Computed values

[PET-OMat-S+D3(BJ) (machine-learned potential)] rhombohedral ordered CdSe₀.₅Te₀.₅ [R3m, No. 160], under biaxial strain of -1.2% in the (0001) plane (remark: without LO-TO splitting): highest phonon wavenumber at q = 0 (without LO–TO splitting) = 178 1/cm
[MACE-MPA-0+D3(BJ) (machine-learned potential)] In4Te2SeS [P3m1]: formation energy from the elements = -0.38 eV atom⁻¹
[DFT (PBEsol)] orthorhombic TiMo₂Si₆ [C222, No. 21], applied [010]–[001] shear of +1.5%: average DOS within approximately ±0.2 eV of the Fermi level = 0.391 states/eV per atom, total energy per atom referenced to zero strain = 1.377 meV/atom, σ_shear = 2.166 GPa
[DFT (PBE)] hexagonal RbAlSiO₄ [P6₃, No. 173], +1.5% uniaxial deformation along [112̄0]: conduction-band effective mass = 0.46 m₀
[DFT-LDA] orthorhombic B₃NP₂ [Imm2, No. 44], +3% biaxial (100) strain at constant perpendicular cell length: computed min. direct gap = 0.853 eV
[DFT (PBEsol)] hexagonal CrNbN₂ [P6̄m2, No. 187], FM spin arrangement: unit-cell edge length a = 2.827 Å, lattice parameter c = 5.407 Å, D_calc = 7.676 g/cc, mean NN distance = 2.090 Å
[PET-OMat-S (machine-learned potential)] trigonal Pt₂Pd₃Ge₂Si₃ [P3m1, No. 156]: formation energy from the elements = -0.22 eV atom⁻¹
[PET-OMAD-S+D3(BJ) (machine-learned potential)] trigonal PbZrN₂ [P3m1, No. 156], at p = 4.5 GPa: cell volume per atom = 17.3 A^3/atom
[PBE0@PBE] rhombohedral AlBP₂ [R3m, No. 160]: computed VBM–CBM gap = 1.91 eV
[WC] rhombohedral Sc₅Al₂N₇ [R3̄m, No. 166]: formation energy from the elements = -2.07 eV atom⁻¹
[DFT (PBEsol)] trigonal La₂Au₂GePb [P3m1, No. 156] (remark: doubtful): average DOS within approximately ±0.2 eV of the Fermi level = 0.130 states/eV per atom
[PW91] trigonal InGa₂As₃ [P3m1, No. 156], constrained to the InGa₂P₃ lattice: computed min. direct gap = 0.307 eV
[SevenNet-l3i5 (machine-learned potential)] orthorhombic ordered Mg₀.₂₅Hg₀.₅Zn₀.₂₅Se [Pmm2, No. 25]: cell volume per atom = 28.1 A^3/atom
[DFT (PBE)] chalcopyrite silver aluminum telluride, under biaxial strain of +0.8% in the (001) plane (remark: without LO-TO splitting): highest phonon wavenumber at q = 0 (without LO–TO splitting) = 299 1/cm
[DFT (PBEsol)] rhombohedral GaAlNP [R3m, No. 160]: Hill-averaged shear modulus GH = 59.16 GPa, VRH-averaged elastic modulus E = 151.7 GPa, elastic constant C11 = 198.7 GPa, elastic constant C12 = 65.91 GPa, elastic constant C13 = 66.41 GPa, elastic constant C33 = 255.2 GPa
[DFT-LDA] trigonal ordered In₀.₅Ga₀.₅S [P3̄m1, No. 164]: formation energy from the elements = -0.67 eV atom⁻¹
[PBE+U] Sr3CrMn2O9 [R3m]: formation energy from the elements = -2.50 eV atom⁻¹
[DFT-LDA] tetragonal Al₃PAs₂ [I4̄m2, No. 119]: static εr = 11.1
[DFT (PBEsol)] trigonal InAl₃N₃As [P3m1, No. 156], under biaxial strain of +2% in the (0001) plane: unit-cell edge length a = 3.447 Å, lattice parameter c = 11.34 Å, D_calc = 4.450 g/cc, mean NN distance = 2.008 Å, d_min(In–first shell) = 2.137 Å, d_max from In to its first coordination shell = 2.221 Å
[r2SCAN meta-GGA] YbSi [Cmcm], -0.8% uniaxial strain along [100]: average DOS within approximately ±0.2 eV of the Fermi level = 0.329 states/eV per atom, mean Fermi velocity ⟨vF⟩ = 3.937 10⁵ m/s, total energy per atom referenced to zero strain = 0.452 meV/atom, applied uniaxial stress (σ > 0 for tension) = -0.725 GPa
[GFN1-xTB (tight binding)] Co2NiSi6 [Immm], +1% uniaxial strain along [001]: total energy per atom referenced to zero strain = 0.434 meV/atom, applied uniaxial stress (σ > 0 for tension) = 1.033 GPa
[PBE+D3(BJ)] cubic Sr₄GeBr₄ [P4̄3m, No. 215] (remark: without LO-TO splitting): highest phonon wavenumber at q = 0 (without LO–TO splitting) = 155 1/cm
[vdW-DF-cx] trigonal ScInSiS [P3m1, No. 156]: formation energy from the elements = -0.67 eV atom⁻¹
[DFT (PBEsol)] rhombohedral Hf₂Nb₂CrN₅ [R3m, No. 160], -4.5% biaxial (0001) strain at constant perpendicular cell length: mean NN distance = 2.102 Å, d_min(Hf–first shell) = 2.140 Å, d_max from Hf to its first coordination shell = 2.146 Å
[DFT (PBEsol)] La2AuCuSe4 [Pma2]: computed VBM–CBM gap = 0.96 eV
[r²SCAN+rVV10] C15 Laves phase BaPd2 [Fd-3m] (remark: doubtful): average DOS within approximately ±0.2 eV of the Fermi level = 0.166 states/eV per atom
[GFN1-xTB (tight binding)] tetragonal Si₃GeSn₂ [I4̄m2, No. 119]: cell volume per atom = 25.7 A^3/atom
[DFT (PBEsol)] HfZrN2 [P4/mmm] (remark: without LO-TO splitting): highest phonon wavenumber at q = 0 (without LO–TO splitting) = 526 1/cm
[DFT (PBEsol)] BP, sheet (remark: without LO-TO splitting): highest phonon wavenumber at q = 0 (without LO–TO splitting) = 969 1/cm
[DFT (PBE)] orthorhombic zinc silicon nitride, +3% uniaxial deformation along [010]: conduction-band effective mass = 0.32 m₀
[DFT (PBE)] hexagonal Nb₃Te₄ [P6₃/m, No. 176]: formation energy from the elements = -0.48 eV atom⁻¹
[DFT (PBEsol)] rhombohedral ordered Hf₀.₈Zr₀.₂N [R3̄m, No. 166]: cell volume per atom = 11.4 A^3/atom